CoWP [Pnma] by DFT-r2SCAN -> calculated band gap 0.00 eV